First-principles data

## hydroxylated α-cristobalite SiO2(101) (single silanols, 4.9 OH/nm²), C atom (in C12H29HfN3; bonded to H, N and C) of the adsorbed product of the step O-Hf(NEt2)3* + H → O-Hf(NEt2)2(NEtCHMe)* + H2 (earlier: Hf(NEt2)4 binds at O-H and loses NEt2 as HNEt2), adsorbed at an areal density of 0.61/nm²
PBEsol ΔSCF on r²SCAN+rVV10 geometries results
remark: its lab check passed, but had no case like this; the product may have lower forms; about the mean of a spin-split line
E_B(C 1s) (adsorbate-free surface E_vac = 0, calibrated to one experimental line): 289.96 eV